Crystal; Space group; System; Functional; Calculated band gap [eV]; experiment
antifluorite lithium telluride; -; ε_[001] = +1.5%, uniaxial; PBE0@PBE; 3.79; -
BaTiO3; Amm2; -; hybrid DFT (HSE06); 3.60; BaTiO3 (tetragonal perovskite): band gap = 3.2 eV (approximate value)
MoTe2; -; sheet; PBE0@PBE; 2.28; -
BiSb4Tl5; I-4m2; -; HSE03; 0.00; -
HfTi3C3N; R3m; -1% biaxial strain in the (0001) plane; DFT (LDA); 0.00; -
Ba10InAl10Sn; Pmm2; -; DFT (r2SCAN); 0.00; -
Al3As2P; P3m1; (0001)-plane biaxial strain: +1.5%, cell clamped out of plane; HSE06@PBE; 2.12; -
B4MoTa; Pmmm; -; DFT (r2SCAN); 0.00; -
monoclinic Cr3Se4; -; ε_[010] = -1%, uniaxial; DFT (LDA); 0.00; -
SSe5Zn6; P3m1; -; HSE06+D3(BJ); 2.37; -
CO2Ti2; I-4m2; pressurized to 3 GPa; DFT (PBE); 0.91; -
Y2InGa3N6; P31m; -1% biaxial strain in the (0001) plane; HSE06@PBE; 2.11; -
perovskite strontium cobaltite; -; -; vdW-DF-C09; 0.00; -
Li2TaNbO6; C2; +2% uniaxial strain along [010], other dimensions held; PBE0@PBE; 6.46; -
rhombohedral aluminium carbide; -; ε_[0001] = +3%, uniaxial; hybrid DFT (HSE06); 2.11; unstrained Al4C3 (R-3m): band gap = 3.0 eV (approximate value)
CaFeH6Mg; F-43m; biaxial ε_∥ = +1.5%, (110) plane; GW (G0W0 from PBE); 2.61; -